ZnAg2SiTe4 (I-42m)
functional: r2SCAN+rVV10
formation energy: -0.16 eV per atom

Tm2S3 (P2_1/m)
functional: r2SCAN meta-GGA
bulk modulus: 81 GPa

InAgTeSe(102) (I2_12_12_1)
functional: r2SCAN+rVV10
surface energy: 0.43 J/m²

Mo2Ca3O7 (Cmc2_1)
functional: r2SCAN+U
largest atomic moment: 1.03 μB
magnetisation: 0.00 T